DFT results

Within PBEsol + Kubo-Greenwood, randomly placed Cu vacancies in CuAl2 in I4/mcm (11.9 per 100 lattice sites, or 36% of the Cu sites, atoms at rest, averaged over directions) (remark: not checked against measurements; a cell changed shape, which a film might not allow) is found to have a ρ_res of 13.8 uOhm cm and a residual electrical resistivity normalized by defect concentration of 1.2 μΩ cm per % of sites.